{"compound": "hydroxylated monoclinic ZrO₂(1̄11) facet bearing 4.5 bridging OH groups per square nanometer", "system": "reaction MoO2Cl2 → MoO2Cl* + Cl*, slab cell with a surface area of 1.33 nm²", "method": "HSE06-D3(BJ)//r2SCAN+rVV10", "remark": "r2SCAN+rVV10 missed its lab check on barriers; other bonds change too", "saddle-point energy relative to the isolated reactants [eV]": -2.38}